First-principles data

| Crystal | Symmetry | Case | Functional | Remark | Isotropic hf interaction constant a of ⁶⁹Ga [MHz] | Ga-69 dipolar hyperfine constant A<sub>dip</sub> (A∥ = A<sub>iso</sub> + 2A_dip) [MHz] |
|---|---|---|---|---|---|---|
| wurtzite gallium nitride | #186 | complex of aluminum substituting for gallium and calcium substituting for gallium, charge +1, spin 1, about C1 symmetry, nucleus: Ga with 4 N at 1.92 to 1.96 Å, 1.96 Å from the atom with the most spin, mean of 2 alike | DD-PBE0 on HSE06 geometries | the isotropic part lacks core polarization | -48.3 | 1.21 |
| β-Ga2O3 | C2/m | Be on Ga's site next to F on O's site, charge +1, spin 1/2, on the Ga site with 4 O at a mean 1.84 Å and the O site with 3 Ga at a mean 1.91 Å, about C1 symmetry, nucleus: Ga with 4 O at 1.82 to 1.87 Å, 3.38 Å from the atom with the most spin | PBEsol on HSE06 geometries | the isotropic part lacks core polarization | -27.5 | 0.74 |